DFT results

- Ge8SSe5Te2 (Pm), Ga substituting for Ge (site 6 of 8), 1 in 16: HSE06 (remark: doubtful: it includes the strain energy of another functional's geometry) substitution energy E_sub 0.2 eV
- Fe5Co2 (R-3m, #166): EAM (force field) c44 63.68 GPa, VRH Poisson's ratio 0.320, polycrystalline P-wave velocity 5.854 km s⁻¹, polycrystalline transverse sound velocity 3.010 km s⁻¹, Debye characteristic temperature from elastic data 444.4 K